Q: What does PBEsol, harmonic give for MgBaTe<sub>2</sub> (Pnma) (element: Te)?
A: The root-mean-square displacement of Te along one axis at 298 K by PBEsol is 0.119 Å.

Q: What does PBEsol, harmonic give for Th5SbTe4 (P4/mmm) (element: Te)?
A: The root-mean-square displacement of Te along one axis at 298 K by PBEsol is 0.076 Å.

Task: estimate the PBEsol, harmonic result for Pd<sub>2</sub>NiTe<sub>2</sub> (Ibam) (element: Te).
Answer: root-mean-square displacement of Te along one axis at 298 K by PBEsol 0.0867 Å